HSE06 hybrid DFT gives the (010) V5Si surface in Cmmm (film 12.2 angstroms in thickness) a density of electronic states g(E) within roughly 0.2 eV on either side of the Fermi level of 0.593 states/eV per atom.